Formula, Space group, Functional, Bulk modulus K [GPa]
Ta2NiAl3, R-3m, HSE06, 182
cubic TiTaMoAl, #216, SOGGA, 186